DFT results

crystal  system  theory  remark  defect charge transition energy (0/-2) above the valence band edge of orthorhombic Hf0.5Zr0.5O2 [eV]
O vacancy with 2 La in place of Hf and Zr beside it near the interface of orthorhombic Hf0.5Zr0.5O2(100) on amorphous SiO2  0.3 Å into the orthorhombic Hf0.5Zr0.5O2 from interface 1  r2SCAN meta-GGA  one site in one model; the same calculation in HSE06 missed its lab check  4.02